## Ta48AuGe15 (space group P1), isolated Au solute atom
r2SCAN results
enthalpy of solution of the dopant: 0.49 eV
dopant solution enthalpy ΔH_sol at the solid solubility limit: 0.95 eV
solute misfit volume ΔV: 4.8 Å³
solute-vacancy binding energy: 0.16 eV

## Nb15CrC16 (space group Im-3m), dilute Cr solute
r2SCAN results
enthalpy of solution of the dopant: 0.45 eV
dopant solution enthalpy ΔH_sol at the solid solubility limit: 0.45 eV
solute misfit volume ΔV: -3.0 Å³
solute-vacancy binding energy: 0.19 eV

## Cu24Al7Te (space group Pm-3m), isolated Te solute atom
r2SCAN results
enthalpy of solution of the dopant: 1.53 eV
dopant solution enthalpy ΔH_sol at the solid solubility limit: 2.06 eV
solute misfit volume ΔV: 11.1 Å³
solute-vacancy binding energy: 0.50 eV

## Y7Ga16Sb (space group Amm2), isolated Sb solute atom
r2SCAN results
enthalpy of solution of the dopant: -0.32 eV
dopant solution enthalpy ΔH_sol at the solid solubility limit: 0.99 eV
solute misfit volume ΔV: 8.4 Å³
solute-vacancy binding energy: 1.18 eV

## Ni16Ge15Te (space group Amm2), isolated Te solute atom
r2SCAN results
enthalpy of solution of the dopant: 0.28 eV
dopant solution enthalpy ΔH_sol at the solid solubility limit: 0.41 eV
solute misfit volume ΔV: 7.8 Å³
solute-vacancy binding energy: 0.36 eV

## Nb15AlC16 (space group Im-3m), isolated Al solute atom
r2SCAN results
enthalpy of solution of the dopant: 0.45 eV
dopant solution enthalpy ΔH_sol at the solid solubility limit: 0.84 eV
solute misfit volume ΔV: -3.0 Å³
solute-vacancy binding energy: -0.06 eV

## Zr35Ru (space group P-6m2), isolated Ru solute atom
r2SCAN results
enthalpy of solution of the dopant: 0.18 eV
dopant solution enthalpy ΔH_sol at the solid solubility limit: 1.62 eV
solute misfit volume ΔV: -10.3 Å³
solute-vacancy binding energy: 0.26 eV

## Co16Si15P (space group R3), dilute P solute
r2SCAN results
enthalpy of solution of the dopant: -0.42 eV
dopant solution enthalpy ΔH_sol at the solid solubility limit: 0.69 eV
solute misfit volume ΔV: -0.5 Å³
solute-vacancy binding energy: 0.26 eV

## LaZr35 (space group P6/mmm), isolated La solute atom
r2SCAN results
enthalpy of solution of the dopant: 0.77 eV
dopant solution enthalpy ΔH_sol at the solid solubility limit: 0.77 eV
solute misfit volume ΔV: 8.5 Å³
solute-vacancy binding energy: 0.69 eV

## NiRu15Si16 (space group Fm-3m), isolated Ni solute atom
r2SCAN results
remark: with the Ni on Si
enthalpy of solution of the dopant: -0.53 eV
dopant solution enthalpy ΔH_sol at the solid solubility limit: -0.25 eV
solute misfit volume ΔV: -1.3 Å³

## V15OsB16 (space group Pmm2), isolated Os solute atom
r2SCAN results
enthalpy of solution of the dopant: 0.20 eV
dopant solution enthalpy ΔH_sol at the solid solubility limit: 0.20 eV
solute misfit volume ΔV: 1.2 Å³
solute-vacancy binding energy: 0.90 eV

## Sc16CdGe11 (space group P-4), dilute Cd solute
r2SCAN results
remark: with the Cd on Sc
enthalpy of solution of the dopant: 1.26 eV
dopant solution enthalpy ΔH_sol at the solid solubility limit: 1.26 eV
solute misfit volume ΔV: 1.4 Å³